First-principles data

[DFT-HSE06] Co3PdNi intermetallic in R3m, rhombohedral, (11-20) face, 7.6 Å thick layer (remark: doubtful: it includes the strain energy of another functional's geometry): surface energy = 1.37 J/m2
[DFT-PBEsol] C2 P1 S1 V4(11-20) slab in P-6m2, hexagonal, 7.6 Å thick layer: surface energy = 2.47 J/m2
[DFT-r2SCAN] Cl1 I2 Li3(1 0 0) slab in Imm2, orthorhombic, 4.3 Å thick layer: surface energy = 0.14 J/m2
[r2SCAN+SOC] Sr2AuAl in R3m, (11-20) surface, 4.5 Å film (remark: doubtful: it includes the strain energy of another functional's geometry): surface energy = 0.64 J/m2
[DFT-r2SCAN] Au7Cu2 intermetallic in P-62m, hexagonal, (10-10) face, 6.7 Å thick layer: surface energy = 1.16 J/m2
[DFT-r2SCAN] Co3PtCu3 intermetallic in R3m, rhombohedral, (11-20) face, 3.8 Å thick layer: surface energy = 2.01 J/m2
[DFT-r2SCAN] ZrInSn2 intermetallic in P4/mmm, tetragonal, (1 1 0) face, 10.9 Å thick layer: surface energy = 0.61 J/m2
[r2SCAN+rVV10] Mg3PdIn intermetallic in C2/m, monoclinic, (1 1 0) face, 8.3 Å thick layer (remark: doubtful: it includes the strain energy of another functional's geometry): surface energy = 1.01 J/m2
[DFT-PBEsol] Ca3Ag2F8 (calcium silver fluoride) in P2/m, monoclinic, (1 0 0) face, 13.3 Å thick layer: surface energy = 0.32 J/m2
[DFT-r2SCAN] As1 Cd4 I1 Se2(1 0 0) slab in I-42m, tetragonal, 12.4 Å thick layer: surface energy = 0.40 J/m2
[DFT-PBEsol] CaMnF6 (calcium manganese fluoride) in C2/m, monoclinic, (0 1 0) face, 5.7 Å thick layer: surface energy = 0.47 J/m2
[DFT-r2SCAN] Ir2ZnAl intermetallic in Fm-3m, cubic, (1 1 0) face, 10.6 Å thick layer: surface energy = 2.30 J/m2
[vdW-DF-C09] Mg7Pd2Ag intermetallic in P3m1, trigonal, (11-20) face, 9.2 Å thick layer (remark: doubtful: it includes the strain energy of another functional's geometry): surface energy = 0.92 J/m2
[DFT-r2SCAN] RhCo in I41/amd, (110) surface, 5.1 Å film: surface energy = 2.28 J/m2
[WC] FeAl3 intermetallic in P42/mnm, tetragonal, (0 0 1) face, 6.3 Å thick layer (remark: doubtful: it includes the strain energy of another functional's geometry): surface energy = 2.27 J/m2
[DFT-r2SCAN] CoPt2 intermetallic in I4/mmm, tetragonal, (1 0 0) face, 4.0 Å thick layer: surface energy = 2.17 J/m2